B3LYP-D4/C-PCM with no outer waters run on [Ag(C3H3O4)(H2O)2] in aqueous solution, distorted T-shaped, singlet, ligand bound by 1 carboxyl O, protonated at carboxyl O; ligand, in any protonation state: malonate finished: bond distance between the silver centre and the carboxyl O donor atom = 2.199 Å, shortest Ag–O(aqua) bond length = 2.281 Å, length of the longest silver–water bond = 2.523 Å